{"compound": "Ru", "space_group": "P63/mmc", "system": "randomly placed Zn atoms on Ru sites, 12.0 per 100 lattice sites", "method": "DFT (PBEsol)", "N(EF) [states/(eV atom)]": 0.85}
{"compound": "diamond (Fd-3m) with N_C defects at a concentration of 5.5×10²¹ cm⁻³ (site fraction 3.12%)", "system": "non-SOC calculation, ordered array of charge-neutral dopants, undoped r2SCAN cell parameters, dopant point group 3m", "method": "TASK on r²SCAN geometries", "remark": "not checked against measurements", "computed centre of gravity of the majority-spin impurity band in the band gap above the top of the valence band [eV]": 2.26, "computed onset of the in-gap majority-spin impurity band (VBM set to zero) [eV]": 1.79, "computed upper edge of the majority-spin impurity band in the gap, measured from the valence band maximum [eV]": 2.62, "fractional occupancy f of the majority-spin impurity band within the gap [%]": 100, "fraction of the majority-spin in-gap impurity band localized on N [%]": 27, "degree of localisation of the majority-spin in-gap impurity band on the atoms neighbouring N [%]": 47}